First-principles data

Ni$_{5}$CoCu$_{4}$Bi$_{2}$ in No. 8; LDA; near-Fermi-level density of states (DOS, window half-width ≈ 0.4 eV) 0.883 states/eV per atom; spin polarization ratio near the Fermi energy -33.20 %; largest single-site spin moment (m$_{max}$) 1.500 μ_B
Hf$_{2}$Zr$_{5}$C$_{3}$N$_{4}$ in No. 160; r²SCAN; near-Fermi-level density of states (DOS, window half-width ≈ 0.4 eV) 0.233 states/eV per atom
SnPt$_{2}$SeS$_{2}$ in No. 12; GGA-PBEsol; near-Fermi-level density of states (DOS, window half-width ≈ 0.4 eV) 0.331 states/eV per atom; Hill shear modulus 21.06 GPa; aggregate Young's modulus Y (VRH) 54.46 GPa; Voigt-Reuss-Hill Poisson ratio ν$_{VRH}$ 0.293; polycrystalline P-wave velocity 2.820 km s⁻¹; S-wave velocity of the polycrystalline material 1.526 km s⁻¹
AgGe$_{2}$Te$_{3}$ in No. 12, ordered, space group Immm; HSE; near-Fermi-level density of states (DOS, window half-width ≈ 0.4 eV) 0.349 states/eV per atom
UCo$_{2}$Ni$_{2}$In in No. 44; GGA-PBEsol; near-Fermi-level density of states (DOS, window half-width ≈ 0.4 eV) 1.180 states/eV per atom
2H-TaS$_{2}$; LDA; near-Fermi-level density of states (DOS, window half-width ≈ 0.4 eV) 0.634 states/eV per atom
Pt$_{2}$Pd$_{8}$MgInGe$_{2}$ in No. 139, +2.4% (001) biaxial strain; r²SCAN; near-Fermi-level density of states (DOS, window half-width ≈ 0.4 eV) 0.539 states/eV per atom; strain energy per atom 8.372 meV per atom; mean in-plane stress σ$_{∥}$ (positive = tensile) 3.467 GPa
TaSiC2 in P3m1; GGA-PBEsol; near-Fermi-level density of states (DOS, window half-width ≈ 0.4 eV) 0.333 states/eV per atom
MnAl$_{3}$ in No. 136; PBEsol+SOC; near-Fermi-level density of states (DOS, window half-width ≈ 0.4 eV) 0.394 states/eV per atom; largest single-site spin moment (m$_{max}$) 0.958 μ_B; largest magnitude of the atomic orbital moment μ$_{L}$ 0.013 μ_B
Ca$_{2}$VRh$_{3}$ in No. 166; GGA-PBEsol; near-Fermi-level density of states (DOS, window half-width ≈ 0.4 eV) 0.752 states/eV per atom
HfSnPt$_{2}$Te$_{8}$ in No. 10; rev-vdW-DF2; near-Fermi-level density of states (DOS, window half-width ≈ 0.4 eV) 0.416 states/eV per atom
AgCuHgGeTe$_{4}$ in No. 5, ordered, space group C2; GGA-PBEsol; near-Fermi-level density of states (DOS, window half-width ≈ 0.4 eV) 0.375 states/eV per atom; total energy with respect to the I$\bar{4}$-ordered phase 60.00 meV per atom
Al3B5N5As3 in P3m1; TPSS; near-Fermi-level density of states (DOS, window half-width ≈ 0.4 eV) 0.077 states/eV per atom
MnNi$_{2}$Al$_{3}$ in No. 123; TM (remark: doubtful); near-Fermi-level density of states (DOS, window half-width ≈ 0.4 eV) 0.461 states/eV per atom; spin polarization ratio near the Fermi energy -5.87 %; largest single-site spin moment (m$_{max}$) 2.423 μ_B
TaWN$_{2}$ in No. 164; GGA-PBEsol; near-Fermi-level density of states (DOS, window half-width ≈ 0.4 eV) 0.352 states/eV per atom
Y$_{5}$S$_{7}$ in No. 12; r²SCAN; near-Fermi-level density of states (DOS, window half-width ≈ 0.4 eV) 0.166 states/eV per atom
BaLuP2O8 in P-3m1; LDA; near-Fermi-level density of states (DOS, window half-width ≈ 0.4 eV) 0.759 states/eV per atom
ScRhCoSi$_{2}$ in No. 5, uniaxial strain ∥ [100]: -1%; r²SCAN; near-Fermi-level density of states (DOS, window half-width ≈ 0.4 eV) 0.455 states/eV per atom; strain energy per atom 1.317 meV per atom; stress along the uniaxial loading direction (positive for tension) -2.988 GPa
monoclinic NbSnTeS2Se in Cm; OFR2; near-Fermi-level density of states (DOS, window half-width ≈ 0.4 eV) 0.390 states/eV per atom
Mg3HfTi2Cu6 in Cmmm; HSE; near-Fermi-level density of states (DOS, window half-width ≈ 0.4 eV) 0.395 states/eV per atom; spin polarization ratio near the Fermi energy 8.84 %; largest single-site spin moment (m$_{max}$) 0.744 μ_B
VPtGa in No. 63, uniaxial strain ∥ [010]: -4.5%; HSE12s; near-Fermi-level density of states (DOS, window half-width ≈ 0.4 eV) 0.270 states/eV per atom; largest single-site spin moment (m$_{max}$) 2.237 μ_B
PtPd$_{3}$Fe$_{4}$ in No. 139, ferromagnetic (001) planes stacked antiferromagnetically; PBEsol+SOC; near-Fermi-level density of states (DOS, window half-width ≈ 0.4 eV) 0.996 states/eV per atom; largest single-site spin moment (m$_{max}$) 2.878 μ_B; largest magnitude of the atomic orbital moment μ$_{L}$ 0.071 μ_B; energy difference E − E(FM start) 50.64 meV per Fe atom
triclinic C8H24Cl2AgN4O8 in P-1; r2SCAN+D3(BJ); near-Fermi-level density of states (DOS, window half-width ≈ 0.4 eV) 0.060 states/eV per atom
ScNbMnFe in No. 131; GGA-PBEsol; near-Fermi-level density of states (DOS, window half-width ≈ 0.4 eV) 1.023 states/eV per atom; spin polarization ratio near the Fermi energy -24.54 %; largest single-site spin moment (m$_{max}$) 0.359 μ_B; total energy with respect to the F$\bar{4}$3m-ordered phase 12.68 meV per atom
W$_{3}$VS$_{6}$Se$_{2}$ in No. 156, 1 GPa; r2SCAN+D3(BJ)-ATM; near-Fermi-level density of states (DOS, window half-width ≈ 0.4 eV) 0.089 states/eV per atom; spin polarization ratio near the Fermi energy -50.38 %; largest single-site spin moment (m$_{max}$) 0.880 μ_B
Sc$_{4}$IrCu$_{3}$ in No. 139, ordered, space group I4/mmm, 42% unlike pairs; r2SCAN+rVV10; near-Fermi-level density of states (DOS, window half-width ≈ 0.4 eV) 0.629 states/eV per atom; total energy with respect to the P4/mmm-ordered phase -14.24 meV per atom
VPt4S6Se4 in P3m1; LDA; near-Fermi-level density of states (DOS, window half-width ≈ 0.4 eV) 0.275 states/eV per atom; spin polarization ratio near the Fermi energy 54.20 %; largest single-site spin moment (m$_{max}$) 1.386 μ_B
Ga$_{4}$Al$_{2}$NSb$_{5}$ in No. 6; r²SCAN; near-Fermi-level density of states (DOS, window half-width ≈ 0.4 eV) 0.152 states/eV per atom
Cd$_{3}$W$_{2}$N$_{6}$ in No. 139; TASK; near-Fermi-level density of states (DOS, window half-width ≈ 0.4 eV) 0.078 states/eV per atom
Cu2ZnSnS4 in Ama2; MS-B86bl; near-Fermi-level density of states (DOS, window half-width ≈ 0.4 eV) 0.288 states/eV per atom
W$_{2}$Ta$_{2}$S$_{5}$Te$_{3}$ in No. 156; r2SCAN+D3(BJ); near-Fermi-level density of states (DOS, window half-width ≈ 0.4 eV) 0.425 states/eV per atom
Nb$_{6}$MoMn in No. 69; GGA-PBEsol; near-Fermi-level density of states (DOS, window half-width ≈ 0.4 eV) 0.865 states/eV per atom